Calculated properties

Crystal & Space group & Case & Method & Remark & Result \\
\hline
Ti4CrC5 & R-3m & - & LDA & - & DOS near EF (about ±0.2 eV) 0.311 states/eV per atom; spin polarization near the Fermi level 2.64 %; maximum atom-resolved spin moment 0.153 μB \\
Fe2Co3Pt3 & P-4m2 & +1.6% (001) biaxial strain & PBE & - & DOS near EF (about ±0.2 eV) 0.791 states/eV per atom; spin polarization near the Fermi level -56.57 %; maximum atom-resolved spin moment 3.074 μB; energy relative to the unstrained structure 4.468 meV atom⁻¹; avg. in-plane stress (+ = tension) 3.720 GPa \\
Li4SnSiSb4 & Amm2 & - & PBE & - & DOS near EF (about ±0.2 eV) 0.290 states/eV per atom \\
NbTe2 & - & sheet, on the lattice of MoTe2 & PBE & - & DOS near EF (about ±0.2 eV) 1.280 states/eV per atom \\
Pd2Si & Fm-3m & - & r2SCAN & - & DOS near EF (about ±0.2 eV) 0.562 states/eV per atom; average Fermi velocity 5.805 10⁵ m/s \\
MoRe6Co & P-6m2 & +3% (11-20) biaxial strain & WC & doubtful: the average over energy may be far from the value at the Fermi level itself, and can even change the other way & DOS near EF (about ±0.2 eV) 0.928 states/eV per atom \\
ordered In0.5Ga0.5As0.5Sb0.5 & P3m1 & +0.8% (10-10) biaxial strain & LDA & - & DOS near EF (about ±0.2 eV) 0.112 states/eV per atom; energy relative to the unstrained structure 0.986 meV atom⁻¹; avg. in-plane stress (+ = tension) 0.826 GPa \\
NiGaZn2 & P4/mmm & +1.5% biaxial strain in (001), no Poisson relaxation & PBEsol & - & DOS near EF (about ±0.2 eV) 0.411 states/eV per atom \\
Hf2Ti2CN3 & Cm & +0.8% (001) biaxial strain & r2SCAN & - & DOS near EF (about ±0.2 eV) 0.353 states/eV per atom; energy relative to the unstrained structure 2.338 meV atom⁻¹; avg. in-plane stress (+ = tension) 4.488 GPa \\
NbSi3C2Ge2 & Cmm2 & - & PBE & - & DOS near EF (about ±0.2 eV) 0.425 states/eV per atom \\
MgCd2Te3 & Immm & - & PBEsol & doubtful & DOS near EF (about ±0.2 eV) 0.300 states/eV per atom \\
divanadium pentasulfide (V2S5) & Cmmm & under an applied pressure of 0.5 GPa & LDA & doubtful & DOS near EF (about ±0.2 eV) 0.727 states/eV per atom; spin polarization near the Fermi level 0.88 % \\
Fe2CoNi & P2/m & - & LDA (VWN) & - & DOS near EF (about ±0.2 eV) 1.091 states/eV per atom; average Fermi velocity 2.501 10⁵ m/s; spin polarization near the Fermi level -55.54 %; maximum atom-resolved spin moment 2.469 μB \\
TiPdSi2 & Pmc21 & - & r2SCAN & - & DOS near EF (about ±0.2 eV) 0.374 states/eV per atom \\
beta′-AgZn & - & applied [001]–[110] shear of +1.5% & r2SCAN & - & DOS near EF (about ±0.2 eV) 0.233 states/eV per atom; average Fermi velocity 14.72 10⁵ m/s; energy relative to the unstrained structure 0.368 meV atom⁻¹; shear stress 0.725 GPa \\
SnSrTa2O6 & P4/mmm & - & PBE & - & DOS near EF (about ±0.2 eV) 0.400 states/eV per atom \\
Pt2Al3 & P-3m1 & - & LDA & - & DOS near EF (about ±0.2 eV) 0.170 states/eV per atom \\
Cu4S2SeTe & P3m1 & - & AM05 & - & DOS near EF (about ±0.2 eV) 0.702 states/eV per atom \\
FeCoB & Fmmm & -0.8% (100) biaxial strain & PBEsol & - & DOS near EF (about ±0.2 eV) 0.846 states/eV per atom; spin polarization near the Fermi level -23.39 %; maximum atom-resolved spin moment 1.746 μB; energy relative to the unstrained structure 1.909 meV atom⁻¹; avg. in-plane stress (+ = tension) -4.128 GPa \\
CoAuCu2Sn4 & P2/m & -3% (001) biaxial strain & PBEsol & - & DOS near EF (about ±0.2 eV) 0.505 states/eV per atom; energy relative to the unstrained structure 16.29 meV atom⁻¹; avg. in-plane stress (+ = tension) -4.473 GPa \\
ordered In0.5Ga0.5P0.5Sb0.5 & R3m & - & PBE+D3(BJ) & - & DOS near EF (about ±0.2 eV) 0.146 states/eV per atom \\
Nb2SnS & Imm2 & - & revTPSS & - & DOS near EF (about ±0.2 eV) 0.409 states/eV per atom; average Fermi velocity 3.503 10⁵ m/s \\
rock-salt hafnium mononitride & Fm-3m & - & LDA & - & DOS near EF (about ±0.2 eV) 0.312 states/eV per atom; average Fermi velocity 10.72 10⁵ m/s \\
Fe3Co2Ni & P4/mmm & applied [100]–[001] shear of +3.6% & PBEsol & - & DOS near EF (about ±0.2 eV) 1.051 states/eV per atom; spin polarization near the Fermi level -74.33 %; maximum atom-resolved spin moment 2.703 μB; energy relative to the unstrained structure 5.775 meV atom⁻¹; shear stress 4.689 GPa \\